Simulation summary

At the hybrid DFT (HSE06) level, ZnSr₂F₆ (P2₁/c) shows a calculated band gap of 7.8 eV.
According to r2SCAN+rVV10 shifted to the HSE06 gap, silicon diselenide (SiSe₂) (P4̄m2) has a n(E ⊥ c) at 589 nm of 2.67 and an index of refraction along c at a wavelength of 589 nm of 2.60.
At the DFT (r2SCAN) level, ZnAu₈ (Immm) shows an EFG Vzz (Zn) of -0.36 ×10²¹ V/m², an EFG asymmetry parameter η at the Zn site of 0.27, a Zn NQCC (absolute value) of 1.07 MHz and a highest NQR transition frequency for Zn of 0.315 MHz.
According to DFT (r2SCAN), GdKTe₂O₈ (Cmcm) has a Gd NQCC (absolute value) of 162 MHz, a highest NQR transition frequency for Gd of 84.5 MHz, an EFG Vzz (Te) of 19.5 ×10²¹ V/m² and an EFG asymmetry parameter η at the Te site of 0.46.
At the hybrid DFT (HSE06) level, MnCsP₆O₁₈ (P1̄) shows a calculated minimum direct band gap of 2.18 eV.
At the DFT (r2SCAN) level, ErTlRb₂F₆ (P2₁/c) shows an electron effective mass m* of 1.50 m_e.
According to DFT (r2SCAN), Ga₃ZnCa (I4mm) has a CIELAB lightness L* of 82, a redness (a*) of 2, a CIE b* of 2 and a C*ab of 3.
At the DFT (r2SCAN) level, Y3Zn4Si2 (C2/m) shows an interband part of Im ε(ω) at a photon energy of 3 eV of 12 and an interband part of Im ε(ω) at a photon energy of 5 eV of 9.6.
At the DFT (r2SCAN) level, hexagonal SnFe₃ shows a CIELAB lightness L* of 77, a redness (a*) of -1, a CIE b* of -1 and a C*ab of 2.
According to r2SCAN with spin–orbit coupling, InBiSe₂ (R3m) has a r2SCAN+SOC band gap of 0.21 eV.
At the DFT (r2SCAN) level, VTiCP (P6̄m2) shows an elastic stiffness constant C11 of 367 GPa, an elastic stiffness constant C12 of 119 GPa, an elastic stiffness constant C13 of 142 GPa, an elastic stiffness constant C33 of 423 GPa and an elastic stiffness constant C44 of 208 GPa.
At the DFT (r2SCAN) level, Ti₂CaN₃ (Immm) shows a modulus of rigidity of 103 GPa, an elastic modulus of 259 GPa, a Poisson's coefficient ν of 0.26, a ρ of 4.15 g/cc, a B of 176 GPa and a universal elastic anisotropy (AU) of 1.1.